DFT results

Crystal & Space group & System & Theory & Remark & Result \\
\hline
HfO2 & Pca21 & Si on Hf's site next to Ti on Hf's site, charge +1, spin 1/2, about C1 symmetry, nucleus: Si with 6 O at 1.77 to 1.86 Å, part of the defect, 1.83 Å from the atom with the most spin & DFT-HSE06 & a lower, rearranged state exists; the electron may be partly the host's own; the isotropic part lacks core polarization & isotropic ²⁹Si hyperfine parameter A$_{iso}$ 27.3 MHz; ²⁹Si anisotropic hyperfine parameter b (with A∥ = a + 2b) -0.38 MHz \\
non-crystalline HfO$_2$ layer over a non-crystalline InGaZnO$_4$ underlayer & - & Hf atom (bonded to 7 O at 1.99 to 2.43 Å; 4.0 Å from the defect's centre; 0.4 Å into the amorphous HfO2 from the interface) at a Ga vacancy with added 2 H (charge +2; spin moment 1 μB; 2.3 Å into the amorphous InGaZnO4 from the interface) in a stack & HSE06 ΔSCF & atoms' shifts narrowly missed their lab check; one small model of the interface; the mean of any spin-split line; includes a wider rearrangement of the stack; atoms move off their sites; the frozen core made Hf's shifts 21% too large in test molecules & Hf 4f BE shift vs. the same atom without the defect 0.14 eV \\